Simulation summary

Al2 La1 O6 Y1 (C2/c) (spin-paired calculation) was studied in PBE, where its calculated band gap E_g equals 4.82 eV.

La2 Rb3 Sb3 (Pmmn) was studied in HSE06, where its calculated band gap E_g equals 1.00 eV.